First-principles data

TaN [P6_3/mmc] was studied in DFT (PBEsol), where its ΔHf equals -1.27 eV atom⁻¹. Measurements on TaN (phase not stated) find a formation enthalpy of -58.2 kcal/mol (298 K).